DFT results

[optB88-vdW//r2SCAN+rVV10] SiOCH, modeled as methylated amorphous SiO2 with 2.8 Si-CH3 and 1.4 OH per nm², reaction O-H* + Hf(OiPr)4 → O-Hf(OiPr)3* + iPrOH (Hf(OiPr)4 = tetraisopropoxohafnium), surface cell area 1.45 nm² (remark: r2SCAN+rVV10 missed its lab check on barriers; one patch of a glass that a learned potential made; the slab may have a lower form): transition-state energy relative to the adsorbed state = 0.14 eV, ΔE_TS (vs. separated reactants) = -1.54 eV
[rev-vdW-DF2//r2SCAN+rVV10] AlMe2Cl adsorbed on GaAs(100)-(2×2), ending in As dimers with one H each, 0.78 intact molecules per nm² (remark: not checked against measurements): binding energy relative to ½ (Me2AlCl)2 in the gas phase (negative = more stable than the free molecule) = -0.33 eV
[r2SCAN+rVV10] selenium vacancy in free-standing single-layer 1T-SnSe2 (remark: a carrier spreads over the cell; such values missed their lab check): (+2/+1) defect level above the top of the valence band = 0.19 eV, (+2/+1) defect level below the bottom of the conduction band = 0.92 eV, position of the +2/+1 defect transition level relative to E_vac = -6.15 eV, (+1/0) defect level above the top of the valence band = 0.63 eV, (+1/0) defect level below the bottom of the conduction band = 0.48 eV, position of the +1/0 defect transition level relative to E_vac = -5.71 eV
[PBEsol on rescaled r2SCAN geometries] Au in No. 225 (remark: not checked against measurements): bulk Sharvin conductance per unit area in the [001] direction at 300 K = 0.883 ×10¹⁵ S/m²
[PBE0-D3(BJ)] gaseous GeH2(NH2Me): magnitude of the dipole moment = 4.88 D, E_HOMO = -5.59 eV, theoretical HOMO–LUMO gap = 4.78 eV, zero-point vibrational correction = 213.1 kJ mol⁻¹, standard molar entropy at 298 K = 320 J/(mol K), wavenumber of the strongest IR-active mode in the harmonic approximation = 1854 cm-1
[PBEsol ΔSCF on r2SCAN+rVV10 geometries] hydroxylated monoclinic ZrO2(-111), with 4.5 bridging OH per nm², Zr atom (in C7H12NOZr; bonded to O, N and 5 C, and to 2 O of the surface) of the adsorbed product of the step O-Zr(C5H5)(NMe2)2* + H2O → O-Zr(C5H5)(NMe2)(OH)* + HNMe2 (earlier: ZrCp(NMe2)3 binds at O-H and loses NMe2 as HNMe2), coverage 0.75 per nm² (remark: not checked against measurements; the product may have lower forms; less sure for a transition metal in a compound): core-level Zr 3d5/2 binding-energy shift (relative to Zr bonded to 3 N and 5 C in gaseous ZrCp(NMe2)3) = 0.42 eV
[r2SCAN on r2SCAN+rVV10 geometries] P-doped silica glass (PSG, atomic P/Si = 1/8, Si32P4O74 supercell), reaction Si-O + H2 → Si-H + H-O of one molecule with one Si-O bond, attack on Si bonded to 4 O, cleaving one 1.63 Å bond to O that bridges 2 Si at 156°, site chosen for low product energy (remark: not checked against measurements; the glass is a bond-switching model): energy of the unreacted molecule adjacent to the bond vs. the isolated molecule and guest-free glass = 0.33 eV
[PBEsol] Si segregated at the Σ3 (111)[1-10] symmetric tilt grain boundary in fcc Cu, Γ = 1/0.66 atoms/nm² (remark: the same calculation in r2SCAN missed its lab check): E_seg,min (from a bulk Cu substitutional site, negative if bound) = -0.02 eV
[PBEsol] tetragonal (P42/nmc) ZrO2:Ga with Ga at a cation-site fraction of 6.25% and compensating V_O at an O-site fraction of 1.56%, epitaxial constraint: polar phase (111), biaxial strain -1%, orientation of lowest energy for this phase, 1 SQS, Zr30Ga2O63 (remark: not checked against measurements): average high-frequency dielectric constant ε_∞ = 5.48
[HSE06 ΔSCF on r2SCAN+rVV10 geometries] gaseous ethylmethylamine (HNEtMe), N atom (bonded to H and 2 C), molecule in isolation: binding energy E_b of the nitrogen 1s level with respect to the vacuum level on a scale anchored to one measured peak = 404.65 eV, XPS chemical shift of N 1s vs. N bonded to 3 H in NH3(g) = -0.87 eV
[PBE0-D3(BJ)/SMD//B3LYP-D4] the aqueous cleavage of the Ge-Ge bond of Ge(GeH3)2F-GeH3 (a cluster model of germanium) by water, 3 further explicit waters, in pure water, an alternative to the lowest path found, direct path with no adduct (remark: this method missed its lab check; ωB97M-V's barriers for Ge and SiGe are far above those from measured etch rates): maximum Gibbs energy rise from the reactants or any minimum to a later transition state at 25 °C = 149.4 kJ mol⁻¹
[r2SCAN+rVV10] polar Pca2₁ phase of ZrO2 with 3.12 cat.% Mg and compensating vacancies on 1.56% of O sites, no applied stress, one quasirandom Zr31MgO63 supercell, single-domain homogeneous reversal by way of the T phase (P4_2/nmc): V/N_cation at the transition state = 33.87 Å³, theoretical energy band gap (at the transition state) = 4.31 eV
[ωB97M-V without VV10//ωB97X-D3(BJ)] gaseous GeMe2(iPr), name: isopropyldimethylgermanium (remark: not checked against measurements): mean static electronic polarizability volume α′ = 14.9 Å³
[B2GP-PLYP-D3(BJ)//ωB97X-D3(BJ)] gas-phase dissociative ionization e⁻ + MoO2Cl2(NMe3) → MoO2Cl(NMe3) + Cl⁺ + 2 e⁻ (remark: not checked against measurements): thermodynamic energy threshold E_thr at 0 K = 16.41 eV
[harmonic transition-state theory on r2SCAN+rVV10//rev-vdW-DF2] the reaction H2O* → OH* + H* on Si-terminated hexagonal MoSi2(10-11) (remark: the same calculation in rev-vdW-DF2 missed its lab check on barriers): log10(k_1/s⁻¹), forward step, T = 200 °C = 9.7, log10(k_1/s⁻¹), forward step, T = 300 °C = 10.2, log10(k_1/s⁻¹), forward step, T = 400 °C = 10.5, log10 k_b (s⁻¹ per site, unit coverages) at 300 °C = -1.8, log10 of the reactive sticking probability at 300 °C = -1.3
[PBE0-D3(BJ)//ωB97X-D3(BJ)] the gas-phase dissociation SiH3(CH2tBu) → SiH3 + CH2tBu (remark: not checked against measurements): 0 K bond dissociation energy = 3.47 eV
[r2SCAN+rVV10] N dangling bond bonded to two Si, close to the interface of Si3N4 on (001) Si, 3.3 Å into the amorphous Si3N4 from interface 1, total charge 0, reaction: N-H + H′2 → N-H′ + HH′ (remark: one path at one site in one model; not checked against measurements): energy barrier from the initial state to the transition state = 2.89 eV, reverse barrier = 3.19 eV, ΔE_rxn = -0.31 eV
[r2SCAN+rVV10//rev-vdW-DF2] Hf3P2 in No. 62 (remark: not checked against measurements): harmonic Gibbs free energy of formation at 200 °C from solid Hf and black phosphorus = -1.261 eV per atom, harmonic Gibbs free energy of formation at 300 °C from solid Hf and black phosphorus = -1.256 eV per atom, harmonic Gibbs free energy of formation at 400 °C from solid Hf and black phosphorus = -1.251 eV per atom
[transition-state theory on ωB97M(2)//PBE0-D3(BJ) with Lindemann falloff] gas-phase reaction SiH3OH → SiHOH + H2 (remark: the same calculation in ωB97M-V missed its lab check on main-group rates): log10 of the pressure-dependent rate constant in s⁻¹ at 300 °C and 100 Pa of N2 = -12.2
[r2SCAN+rVV10] m-Hf0.5Zr0.5O2 (010) slab in vacuum (P21/c, 8 cation layers), clean surfaces, Hf and Zr occupying alternate lattice planes (remark: not checked against measurements; the k-mesh can miss a band edge): E_vac − E_CBM(bulk) at the surface with the higher vacuum level = 3.90 eV, bulk-referenced electron affinity (lower-vacuum-level side) = 3.87 eV
[ωB97M-V//ωB97X-D3(BJ)] gas-phase dissociative electron attachment e⁻ + Mo(iPrCp)2H → Mo(iPrCp)2 + H⁻ (remark: not checked against measurements): thermodynamic energy threshold E_thr at 0 K = 1.86 eV
[ωB97M-V/C-PCM//B3LYP-D4 with no outer waters] the aqueous equilibrium [TiCl3(H2O)3]⁺ + Cl⁻ ⇌ [TiCl4(H2O)2] + H2O (remark: the same calculation in ωB97M-V/SMD missed its lab check): log10 of the stability constant at 25 °C = 10.4
[r2SCAN on r2SCAN+rVV10 geometries] CoSi2(111) (bare, Si-Co-Si termination), surface Si atom (bonded to 3 Co and 3 Si, and to O of the adsorbate; 0.1 Å below the adsorbate-free surface's top heavy atom) beside intact adsorbed HCOOH, θ = 0.91 nm⁻² (remark: at best metastable, as a reacted form is lower): ground-state QTAIM charge of Si = 0.93 e, net Bader charge of the core-ionized silicon atom, core-hole charge included = 0.11 e
[scalar-relativistic r2SCAN] isolated neutral Ca–Br atom pair, lowest state identified, spin-unrestricted SCF: expectation value of the total spin-squared operator S² at r = 1.2 Å = 0.90, expectation value of the total spin-squared operator S² at r = 1.3 Å = 0.76, expectation value of the total spin-squared operator S² at r = 1.4 Å = 0.76, expectation value of the total spin-squared operator S² at r = 1.5 Å = 0.75, expectation value of the total spin-squared operator S² at r = 1.6 Å = 0.75, expectation value of the total spin-squared operator S² at r = 1.8 Å = 0.75